Calculated properties

With r2SCAN+rVV10, we obtain for the (10-14) surface plane of chromium titanium nitride CrTiN<sub>2</sub> [R-3m, #166] a work function of 3.28 eV.